First-principles data

- orthorhombic ordered Hf0.25Zr0.25Ti0.5O2 (C222): PBEsol volume 13 Å³/atom
- orthorhombic ordered Sn0.5Si0.5O2 (Cmmm): PBEsol bulk modulus B0 242 GPa
- HfTeSe (P-3m1), +0.75% shear strain between [1-100] and [11-20]: PBE+D3(BJ) average nearest-neighbor distance ⟨dNN⟩ 2.765 angstrom, shortest center-to-vertex distance in the Se coordination polyhedron 2.675 angstrom, largest Se–ligand distance in the first coordination shell 2.688 angstrom
- orthorhombic Al2In2BiAs2Sb (Pmm2), -3% uniaxial strain along [010], other dimensions held: LDA energy relative to the unstrained structure 7.808 meV per atom, uniaxial stress (+ tensile, − compressive) -2.976 GPa